DFT results

When the reaction of adsorbed cyclo[C(CHCH3)CHCHCHCHCH] with adsorbed O to adsorbed cyclo[C(CHCH2)CHCHCHCHCH] and OH on Mo(321) is calculated with harmonic transition-state theory on rev-vdW-DF2 (remark: this method missed its lab check on barriers), the log10 k_fwd (s⁻¹ per site, unit coverages) at 200 °C is 0.0, the log10 k_fwd (s⁻¹ per site, unit coverages) at 300 °C is 2.1, the log10 k_fwd (s⁻¹ per site, unit coverages) at 400 °C is 3.7 and the common logarithm of the rate constant of the back reaction in s⁻¹ per site, at 300 °C and unit coverages is 4.8.